Task: estimate the r²SCAN+rVV10 with HSE06 band edges result for P6/mmm LaGa2(10-11) on R-3m AgScO2(01-12), fit 2 (remark: this method failed a lab check: a barrier's change between two metals on one substrate).
Answer: Schottky barrier height for electrons 0.969 eV and Schottky barrier height for holes 2.55 eV

Q: What does r²SCAN+rVV10 with HSE06 band edges give for the Cu(111)/TeO₂(101) interface?
A: The Schottky barrier height for electrons is 1.52 eV.

Task: estimate the r²SCAN+rVV10 with HSE06 band edges result for the Ta₄AlC₃(0001)/ZnTe(110) contact (remark: this method failed a lab check: a barrier's change between two metals on one substrate).
Answer: Schottky barrier height for electrons 0.674 eV and Schottky barrier height for holes 1.36 eV

Q: What does r²SCAN+rVV10 with HSE06 band edges give for the TaS₂(0001)/BaSnO₃(110) contact, coincidence cell 2 (remark: this method failed a lab check: a barrier's change between two metals on one substrate)?
A: The Schottky barrier height for electrons is -0.400 eV and the Schottky barrier height for holes is 2.98 eV.

Q: What does r²SCAN+rVV10 with HSE06 band edges give for the Nb(100)/monolayer phosphorene junction (remark: the sheet didn't stay whole; this method failed a lab check: a barrier's change between two contacts, against spectra)?
A: The Schottky barrier height for electrons is 0.866 eV and the Schottky barrier height for holes is 0.651 eV.

Task: estimate the r²SCAN with HSE06 band edges result for Tm on Ga2AsP(001) (remark: this method failed a lab check: a barrier's change between two contacts on one III–V crystal; this method failed a lab check: a barrier's change between two nitrides or other such compounds on Si or Ge; 4f levels left out).
Answer: Schottky barrier height for electrons 0.479 eV and Schottky barrier height for holes 1.33 eV

Task: estimate the r²SCAN+rVV10 with HSE06 band edges result for the Al(110)/Dy₂O₂Te(103) contact (remark: this method failed a lab check: a barrier's change between two metals on one substrate; 4f levels left out).
Answer: Schottky barrier height for electrons 0.218 eV and Schottky barrier height for holes 1.45 eV

Task: estimate the r²SCAN+rVV10 with HSE06 band edges result for the Al(111)/Ba₅Nb₄O₁₅(0001) contact (remark: this method failed a lab check: a barrier's change between two metals on one substrate).
Answer: Schottky barrier height for electrons 0.508 eV and Schottky barrier height for holes 3.59 eV

Task: estimate the r²SCAN+rVV10 with HSE06 band edges result for the IrO₂(100)/Mg₂Ge(110) contact (remark: this method failed a lab check: a barrier's change between two metals on one substrate).
Answer: Schottky barrier height for electrons 0.0769 eV and Schottky barrier height for holes 0.344 eV

Task: estimate the r²SCAN+rVV10 with HSE06 band edges result for the Cu(111)/Cu₂O(111) interface.
Answer: Schottky barrier height for electrons 0.881 eV

Task: estimate the r²SCAN+rVV10 with HSE06 band edges result for the Re(0001)/monolayer InSe junction (remark: the sheet didn't stay whole; this method failed a lab check: a barrier's change between two contacts, against spectra).
Answer: Schottky barrier height for electrons 0.738 eV and Schottky barrier height for holes 1.67 eV

Q: What does r²SCAN+rVV10 with HSE06 band edges give for the VH₂(110)/YPtSb(110) contact (remark: this method failed a lab check: a barrier's change between two metals on one substrate)?
A: The Schottky barrier height for electrons is 0.727 eV and the Schottky barrier height for holes is -0.0842 eV.

Q: What does r²SCAN+rVV10 with HSE06 band edges give for the Ga(111)/AgAlO₂(101̄0) contact (remark: this method failed a lab check: a barrier's change between two metals on one substrate)?
A: The Schottky barrier height for electrons is 0.643 eV and the Schottky barrier height for holes is 2.23 eV.

Q: What does r²SCAN with HSE06 band edges give for the Ga/AlGaSb₂(001) interface (remark: this method failed a lab check: a barrier's change between two contacts on one III–V crystal; this method failed a lab check: a barrier's change between two nitrides or other such compounds on Si or Ge)?
A: The Schottky barrier height for electrons is 0.621 eV and the Schottky barrier height for holes is 0.227 eV.

Task: estimate the r²SCAN+rVV10 with HSE06 band edges result for the fcc Co(110)/Rb₂TeCl₆(110) contact, coincidence cell 4 (remark: this method failed a lab check: a barrier's change between two metals on one substrate).
Answer: Schottky barrier height for electrons 1.57 eV and Schottky barrier height for holes 1.51 eV

Task: estimate the r²SCAN+rVV10 with HSE06 band edges result for the NbGa₃(001)/YTaO₄(001) contact, coincidence cell 3 (remark: this method failed a lab check: a barrier's change between two metals on one substrate).
Answer: Schottky barrier height for electrons 1.27 eV and Schottky barrier height for holes 4.36 eV

Task: estimate the r²SCAN+rVV10 with HSE06 band edges result for Fm-3m Pd(100) on Pca21 Bi2MoO6(100) (remark: this method failed a lab check: a barrier's change between two metals on one substrate).
Answer: Schottky barrier height for electrons 0.591 eV and Schottky barrier height for holes 2.45 eV

Q: What does r²SCAN+rVV10 with HSE06 band edges give for the Ta₂N(112̄1̄)/SrMg₂N₂(101̄1) contact (remark: this method failed a lab check: a barrier's change between two metals on one substrate)?
A: The Schottky barrier height for electrons is 0.673 eV and the Schottky barrier height for holes is 2.27 eV.

Q: What does r²SCAN with HSE06 band edges give for the Ti/InGaP₂(001) interface (remark: this method failed a lab check: a barrier's change between two contacts on one III–V crystal; this method failed a lab check: a barrier's change between two nitrides or other such compounds on Si or Ge)?
A: The Schottky barrier height for electrons is 0.719 eV and the Schottky barrier height for holes is 1.01 eV.

Q: What does r²SCAN+rVV10 with HSE06 band edges give for Fm-3m Pd(110) on P21/c Sr2B2O5(001) (remark: this method failed a lab check: a barrier's change between two metals on one substrate)?
A: The Schottky barrier height for electrons is 2.84 eV and the Schottky barrier height for holes is 3.33 eV.

Q: What does r²SCAN+rVV10 with HSE06 band edges give for the Ru(0001)/LaAlO₃(101̄0) interface?
A: The Schottky barrier height for electrons is 2.30 eV.

Q: What does r²SCAN with hybrid band edges give for an amorphous Al₀.₆Y₀.₄O₁.₅/GaN gate stack (remark: a learned potential made the glass; this method failed a lab check: barrier for electrons)?
A: The conduction-edge offset (barrier for electrons) is 2.04 eV.

Task: estimate the r²SCAN+rVV10 with HSE06 band edges result for the Ta₂Se₃(101̄)/Zn₂V₂O₇(110) contact (remark: this method failed a lab check: a barrier's change between two metals on one substrate).
Answer: Schottky barrier height for electrons 0.326 eV and Schottky barrier height for holes 3.13 eV

Task: estimate the r²SCAN+rVV10 with HSE06 band edges result for the Nb₂AlC(0001)/Ba₄Ta₂O₉(0001) contact (remark: this method failed a lab check: a barrier's change between two metals on one substrate).
Answer: Schottky barrier height for electrons 4.75 eV and Schottky barrier height for holes 0.853 eV